Crystal, System, Theory, Remark, Result
the Σ13 (001) twist grain boundary in fcc Cu, -, DFT-r2SCAN, not checked against measurements, ideal work of separation 2.76 J/m²
fcc Ir Σ67(972)/[-111] symmetric tilt GB, -, DFT-PBEsol, not checked against measurements, ideal work of separation 4.66 J/m²
the Σ3 (77-2)/(1 1 10)[1-10] asymmetric tilt grain boundary in bcc W, -, DFT-r2SCAN, not checked against measurements, ideal work of separation 6.03 J/m²
the C49 ZrSi2(001) / 7.3 Cl atoms per nm² / C49 ZrSi2(001) junction, "listed from the bottom up, close-packed rows parallel", DFT-PBEsol, the same calculation in r2SCAN missed its lab check; an idealized interface; the parted faces rebuild; a lower structure may exist, work of separation at the weakest cut 0.46 J/m²
symmetric [1-210] tilt GB on the (10-15) plane in hcp Hf, -, DFT-r2SCAN, not checked against measurements; may depend on the cell's size, ideal work of separation 3.12 J/m²
fcc Rh Σ67(337)/[1-10] symmetric tilt GB, -, DFT-PBEsol, not checked against measurements; a lower structure may exist; the work of separation may be too high; may not be converged, ideal work of separation 4.49 J/m²
Σ97 (978)[11-2] symmetric tilt grain boundary in bcc Mo, -, DFT-r2SCAN, not checked against measurements, ideal work of separation 4.37 J/m²
(101)[010] symmetrical tilt grain boundary in SnO2 with the rutile structure, -, DFT-HSE06, not checked against measurements, ideal work of separation 3.12 J/m²